First-principles data

With DFT-r2SCAN, we obtain for cubic MgAu$_4$Sn [F-43m] (remark: doubtful: it includes the strain energy of another functional's geometry) an E$_{form}$ of -0.11 eV atom⁻¹. With GFN1-xTB (tight binding), we obtain for tetragonal CSi$_3$ [P-4m2] (3 GPa) a lowest optical phonon frequency at Γ (imaginary shown as negative) of 175.5 cm-1. With BLYP, we obtain for orthorhombic PtNi$_5$ [Cmmm] a calculated VBM–CBM gap of 0.00 eV. With DFT-PBEsol, we obtain for hexagonal TlNbC$_2$ [P6$_3$mc] (remark: doubtful: the gap is so narrow that the bands may be inverted) a CBM effective mass of 0.16 m0.